Computed values

Ca16GeV15O48 (space group P-1)
functional: r2SCAN+U
remark: the magnetic order is undecided
magnetic moment: 0.19 μB per atom

hexagonal TaN (space group P-62m), rich: N
functional: DFT-PBEsol
surface energy of the lowest termination of the easiest face at the N-rich limit: 2.38 J/m²
work function of the lowest termination of the easiest face at the N-rich limit: 4.92 eV

monoclinic PtIn (space group C2/m)
functional: DFT-r2SCAN
volume: 18.9 Å³ per atom

Ca7PtSn16O32 (space group P1)
functional: DFT-r2SCAN
magnetic moment: 0.00 μB per atom

triclinic Li₄FeW₂SbO₁₂ (space group P1)
functional: r2SCAN+U
density: 6.30 g/cm³
energy above competing phases: 42 meV/atom

monoclinic LiSnSbSe₃ (space group P2₁/c)
functional: r2SCAN+rVV10
magnetic moment: 0.00 μB per atom

layered monoclinic GeS₂, point defect Al(Ge)
functional: the study of a defect (r2SCAN+rVV10, against HSE06's band edges, with one trapped carrier's self-interaction removed)
defect's formation energy in mid-gap, under the growth that favours it: 0.36 eV

AgCuHgSnSe4 (space group I-4)
functional: DFT-HSE06
computed least direct gap: 0.26 eV

tetragonal TiGeO₄ (space group P-42₁m)
functional: DFT-r2SCAN
formation energy: -2.52 eV per atom

Pt3Si2 (space group Cmcm)
functional: DFT-r2SCAN
magnetic moment: 0.00 μB per atom

Cu8ScIn7Se8S8 (space group C2), (10-1) surface
functional: DFT-r2SCAN
surface energy: 0.82 J/m²

tetragonal CsAuSnS₃ (space group P4/mcc)
functional: r2SCAN+rVV10
volume: 29.6 Å³ per atom

Hf3C2 (space group Fddd)
functional: DFT-r2SCAN
shear modulus: 126 GPa
Young's modulus: 306 GPa

MnPd2 (space group Pnma), (210) surface, slab: large
functional: DFT-r2SCAN
adsorption energy of S by r2SCAN: -1.51 eV

monoclinic ZrVO₄ (space group P2/c)
functional: DFT-HSE06
computed band gap: 2.91 eV

CaTeO4 (space group Pbcn)
functional: DFT-HSE06
computed least direct gap: 4.41 eV
computed band gap with spin-orbit coupling: 4.42 eV

rhombohedral Mg₃RuO₆ (space group R-3), (10-11) slab
functional: DFT-r2SCAN
surface energy: 1.10 J/m²

monoclinic ordered Mg₀.₂Hg₀.₄Cd₀.₄Te (space group Cm)
functional: DFT-HSE06
computed least direct gap: 1.16 eV
computed band gap with spin-orbit coupling: 0.88 eV

hexagonal Zr₅Al₃C (space group P6₃/mcm)
functional: DFT-r2SCAN
volume: 18.7 Å³ per atom

Sr2TaN3 (space group C2/c)
functional: r2SCAN+rVV10
shear modulus: 42 GPa
Young's modulus: 108 GPa

orthorhombic CaZrO3 (space group Pnma)
functional: DFT-HSE06
computed least direct gap: 5.68 eV
computed band gap with spin-orbit coupling: 5.66 eV
density: 4.64 g/cm³
energy above competing phases: -20 meV/atom
lab value: density 4.621 g/cm³ (perovskite type, X-ray cell volume)

hexagonal Ba₃MgTa₂O₉ (space group P6₃/mmc), (11-20) slab
functional: DFT-r2SCAN
surface energy: 1.04 J/m²

tetragonal UMn₂Ge₂ (space group I4/mmm)
functional: DFT-r2SCAN
elongation of the equilibrium shape: 1
share of the equilibrium shape on {001}: 1.6 %

tetragonal PbMgGa₂N₄ (space group I-42m)
functional: DFT-r2SCAN
binding energy of a hydrogen-like donor: 12.2 meV
orbital radius of a hydrogen-like donor: 48.0 Å
static permittivity that screens a point charge: 12.3

cubic ordered InAs₀.₈₇₅P₀.₁₂₅ (space group F-43m)
functional: DFT-HSE06
computed band gap with spin-orbit coupling: 0.34 eV
density: 5.44 g/cm³
energy above competing phases: 3 meV/atom

ScAlO3 perovskite (space group Pnma)
functional: DFT-r2SCAN
density: 4.29 g/cm³
energy above competing phases: 15 meV/atom
cohesive energy: 6.80 eV/atom
lab value: density 4.28 g/cm³ (perovskite)

monoclinic NaCaMgFeSi₄O₁₂ (space group C2)
functional: r2SCAN+U
largest atomic moment: 4.03 μB
magnetisation: 0.00 T
lead of parallel spins over the best other order: -4 meV per magnetic atom

cubic LiCaAs (space group F-43m)
functional: DFT-HSE06
formation energy: -0.93 eV per atom

trigonal KFeSiO₄ (space group P31c)
functional: DFT-HSE06
computed band gap: 4.68 eV

rhombohedral InSnTe₂ (space group R-3m)
functional: DFT-r2SCAN
magnetic moment: 0.00 μB per atom

orthorhombic BaMn₂O₃ (space group Immm)
functional: DFT-HSE06
computed least direct gap: 3.05 eV
density: 5.80 g/cm³
energy above competing phases: 3 meV/atom

LiCaNi2As2 (space group P-3m1)
functional: DFT-r2SCAN
shear modulus: 49 GPa
Young's modulus: 123 GPa